DFT results

Crystal & Symmetry & Theory & Remark & ω_max(Γ) [cm^-1] \\
\hline
Li2Si4O9 & R-3, no. 148 & r2SCAN+rVV10 & without LO-TO splitting & 1249 \\